According to PBEsol ΔSCF on r2SCAN geometries, a vacancy of Ge next to interstitial H in diamond-cubic Ge in Fd-3m (at the measured lattice, charge -1, atom: Ge with 1 H at 1.54 Å and 3 Ge at 2.43 to 2.44 Å, 1.5 Å from the defect) (remark: such values missed their lab check; the ground state's spin is unsure; one k-point can split like atoms by about 0.3 eV) has a Ge 2p core-level shift relative to the perfect crystal of -0.30 eV.